chalcopyrite ZnGeN₂, temperature: 300, grain: 20
functional: r2SCAN
lattice contribution to the c-axis thermal conductivity at 300 K from Boltzmann transport theory at the r2SCAN level: 69.26 W/m·K

ZnAg₂GeTe₄ (Pc), temperature: 300
functional: r2SCAN+rVV10
lattice contribution to the c-axis thermal conductivity at 300 K from Boltzmann transport theory at the r2SCAN level: 0.94 W/m·K

K8SnBi4 (Fd-3m), temperature: 300
functional: r2SCAN+rVV10
lattice contribution to the c-axis thermal conductivity at 300 K from Boltzmann transport theory at the r2SCAN level: 0.70 W/m·K

GaInN₂ (I4̄2d), temperature: 300
functional: r2SCAN+rVV10
lattice contribution to the c-axis thermal conductivity at 300 K from Boltzmann transport theory at the r2SCAN level: 61.71 W/m·K